zinc-blende indium phosphide (space group F-43m), antimony substituting for indium | r²SCAN+rVV10 | Bader charge of the Sb atom (defect charge +2) 0.88 e | Bader charge of the Sb atom (defect charge +1) 0.80 e | Bader charge of the Sb atom (defect charge 0) 0.76 e
tetragonal barium titanate, antimony substituting for titanium | DFT (r2SCAN) (remark: the perfect host is probably unstable at 0 K) | Bader charge of the Sb atom (defect charge +1) 3.07 e
zinc-blende indium arsenide (space group F-43m), antimony substituting for arsenic | r²SCAN+rVV10 | Bader charge of the Sb atom (defect charge 0) -0.57 e
tungsten trioxide (space group P21/c), antimony substituting for tungsten | DFT (r2SCAN) (remark: this charge state isn't settled) | Bader charge of the Sb atom (defect charge +2) 3.16 e | Bader charge of the Sb atom (defect charge 0) 3.23 e | Bader charge of the Sb atom (defect charge -1) 3.21 e